Computed values

CrB2 [P63/mmc], neutral Cr-on-B antisite (site 2 of 3), 48-atom cell, Cr-rich; r²SCAN; defect formation energy: 5.51 eV
HfIrRh2 [P4/mmm, no. 123], rhodium-site cobalt (Co_Rh), 1 in 16; r²SCAN (remark: doubtful); net magnetic moment of the simulation cell (spin only): 1.418 μ_B; highest spin moment of any atom: 1.737 μ_B
Ta2WMo2Si3 [C2/c, no. 15], tantalum-site titanium (Ti_Ta), 1 in 8; LDA (remark: doubtful: it includes the strain energy of another functional's geometry); ΔE_sub: -0.55 eV
SnSi3CGe3 [Pm, no. 6], germanium-site phosphorus (P_Ge) (site 3 of 6), 1 in 12; r2SCAN+SOC (remark: doubtful: it includes the strain energy of another functional's geometry); ΔE_sub: -0.11 eV
VWRu6 [P-6m2], neutral Ru vacancy (site 1 of 2), 24-atom cell; AM05; DOS near EF (about ±0.4 eV): 1.060 states/eV per atom
Sc4Al4SO11 [P1, no. 1], far pair; HSE06; calculated largest energy gap near the Fermi level: 5.501 eV; calculated E_gap (HOMO-LUMO): 5.501 eV; pair interaction energy E_int (negative values indicate attraction): -0.567 eV
Pd13Sn2 [P-1, no. 2], (100) face, 9.0 Å film; r²SCAN; work function Φ: 4.74 eV
HfNi4Al3 [P4/mmm, no. 123], aluminum-site cadmium (Cd_Al) (site 3 of 3), 1 in 12; r²SCAN; DOS near EF (about ±0.4 eV): 0.517 states/eV per atom
La2AgCu [Pmn21]; BLYP (remark: doubtful: it includes the strain energy of another functional's geometry); heat of formation: -0.24 eV/atom
MgZr4Rh5 [P4/mmm], (101) surface, 12.7 Å film; r2SCAN+rVV10; surface energy per unit area: 2.41 J/m^2
Ti4Co7Ge6 [Im-3m, no. 229], cobalt-site lithium (Li_Co) (6-fold site), 1 in 14; r²SCAN; a-axis lattice constant: 7.629 Å; average distance from the impurity site to the 6 nearest atoms: 2.449 Å; relative change in volume per atom: 1.445 %
BaSr8Ca4 [I4/m, no. 87], (100) face, 14.8 Å film; r2SCAN+SOC; work function Φ: 2.59 eV